DFT results

Calculations on Ba3B6O11(OH)2 (space group Pc) with DFT-r2SCAN yield an electron mass (at 16° from c) of 0.84 m_e, an electron mass (at 16° from the normal to the bc plane) of 0.99 m_e and an electron mass (along b) of 1.1 m_e. Calculations on MgTi2VO6 (space group R3) with r²SCAN+U yield an electron mass (in the ab plane) of 3.6 m_e and an electron mass (along c) of 8.3 m_e. Calculations on Tm2CBrCl (space group P3m1) with r²SCAN+rVV10 yield an electron mass (in the ab plane) of 0.35 m_e and an electron mass (along c) of 2.2 m_e. Calculations on NaScSnCl6 (space group P-31c) with r²SCAN+rVV10 yield an electron mass (in the ab plane) of 1.7 m_e and an electron mass (along c) of 1.2 m_e. With DFT-r2SCAN, we obtain for stannite Cu2ZnSiS4 (space group I-42m) an electron mass (in the ab plane) of 0.24 m_e and an electron mass (along c) of 0.32 m_e. Calculations on Mn2IBrCl2 (space group R3m) with r²SCAN+U+rVV10 yield an electron mass (in the ab plane) of 1.2 m_e. Calculations on MnP2S6 (space group C2/c) with DFT-r2SCAN yield an electron mass (at 3° from the normal to the bc plane) of 1.3 m_e, an electron mass (along b) of 2.8 m_e and an electron mass (at 3° from c) of 3.6 m_e. Calculations on Na2PdP2O7 (space group C2/c) with DFT-r2SCAN yield an electron mass (along c) of 2.6 m_e and an electron mass (along b) of 9.6 m_e. Calculations on K3AlP2 (space group P-1) with r²SCAN+rVV10 yield an electron mass (at 31° from the normal to the bc plane) of 0.34 m_e, an electron mass (at 22° from [01−1]) of 0.37 m_e and an electron mass (at 14° from [101]) of 0.40 m_e. With DFT-r2SCAN, we obtain for KTh2V3O12 (space group C2/c) an electron mass (at 32° from the normal to the ab plane) of 9.2 m_e, an electron mass (at 11° from [10−1]) of 19 m_e and an electron mass (along b) of 27 m_e. With r²SCAN+U+rVV10, we obtain for NiRh2F12 (space group P-1) an electron mass (at 4° from b) of 24 m_e and an electron mass (at 8° from the normal to the bc plane) of 45 m_e. With DFT-r2SCAN, we obtain for KNa2IrO4 (space group I-4) an electron mass (in the ab plane) of 0.94 m_e and an electron mass (along c) of 5.0 m_e. Calculations on HoAuO3 (space group P21/m) with DFT-r2SCAN yield an electron mass (along b) of 0.89 m_e, an electron mass (at 11° from [10−1]) of 0.95 m_e and an electron mass (at 20° from the normal to the bc plane) of 2.3 m_e. With DFT-r2SCAN, we obtain for monoclinic BaCO3 (space group P21/m) an electron mass (normal to the ab plane) of 0.91 m_e, an electron mass (along b) of 1.2 m_e and an electron mass (along a) of 5.3 m_e. With DFT-r2SCAN, we obtain for Li2AgRuCl8 (space group P2/m) an electron mass (at 2° from c) of 2.0 m_e and an electron mass (along b) of 4.2 m_e. Calculations on Nd2ZnMnO6 (space group C2/m) with r²SCAN+U yield an electron mass (at 5° from [10−1]) of 1.1 m_e, an electron mass (at 25° from the normal to the ab plane) of 1.3 m_e and an electron mass (along b) of 1.4 m_e. With r²SCAN+rVV10, we obtain for Cd(H2PO2)2 (space group C2/c) an electron mass (at 24° from c) of 1.1 m_e, an electron mass (at 12° from [101]) of 2.5 m_e and an electron mass (along b) of 5.8 m_e. Calculations on TaOBr2Cl (space group C2/m) with r²SCAN+rVV10 yield an electron mass (along b) of 1.5 m_e, an electron mass (at 6° from the normal to the ab plane) of 5.2 m_e and an electron mass (at 6° from a) of 15 m_e. Calculations on CaAl3AmO7 (space group P21) with DFT-r2SCAN yield an electron mass (along b) of 7.7 m_e. With DFT-r2SCAN, we obtain for Nb2P4O15 (space group P21) an electron mass (along c) of 4.2 m_e, an electron mass (along b) of 7.6 m_e and an electron mass (normal to the bc plane) of 30 m_e. Calculations on AgSnBr3 (space group P21/m) with r²SCAN+rVV10 yield an electron mass (along b) of 0.28 m_e, an electron mass (at 26° from [101]) of 0.68 m_e and an electron mass (at 11° from [10−1]) of 1.3 m_e. With r²SCAN+rVV10, we obtain for Sr2SiS4 (space group Ama2) an electron mass (along b) of 0.85 m_e, an electron mass (along c) of 1.1 m_e and an electron mass (along a) of 1.5 m_e. Calculations on C28H24N8O10Zn (space group P-1) with r²SCAN+rVV10 yield an electron mass (at 11° from b) of 3.3 m_e, an electron mass (at 9° from [1−11]) of 26 m_e and an electron mass (at 18° from [10−1]) of 49 m_e. Calculations on La2AgBiS5 (space group Pnma) with DFT-r2SCAN yield an electron mass (along b) of 0.74 m_e, an electron mass (along c) of 3.5 m_e and an electron mass (along a) of 4.0 m_e. With r²SCAN+rVV10, we obtain for C10H8BrN3O2 (space group P-1) an electron mass (at 9° from [1−10]) of 3.3 m_e and an electron mass (at 11° from [110]) of 32 m_e. With DFT-r2SCAN, we obtain for K2Cu(CO3)2 (space group Fdd2) an electron mass (along a) of 11 m_e, an electron mass (along b) of 13 m_e and an electron mass (along c) of 33 m_e. With DFT-r2SCAN, we obtain for K2Pd(SO4)2 (space group P-1) an electron mass (at 2° from a) of 2.1 m_e. With DFT-r2SCAN, we obtain for HoPO4 (space group I41/amd) an electron mass (in the ab plane) of 1.4 m_e and an electron mass (along c) of 1.9 m_e. Calculations on Rb2Y2TeS3 (space group P3m1) with r²SCAN+rVV10 yield an electron mass (in the ab plane) of 0.53 m_e and an electron mass (along c) of 0.75 m_e. Calculations on RbAl(NH2)4 (space group P4/n) with r²SCAN+rVV10 yield an electron mass (in the ab plane) of 0.41 m_e and an electron mass (along c) of 0.48 m_e. Calculations on C10H8N2O4Zn (space group P-1) with r²SCAN+rVV10 yield an electron mass (at 3° from b) of 2.9 m_e, an electron mass (normal to the ab plane) of 9.0 m_e and an electron mass (at 5° from a) of 37 m_e. Calculations on Bi2AsS2 (space group C2/m) with r²SCAN+rVV10 yield an electron mass (at 3° from a) of 0.092 m_e, an electron mass (along b) of 0.96 m_e and an electron mass (at 3° from the normal to the ab plane) of 1.1 m_e.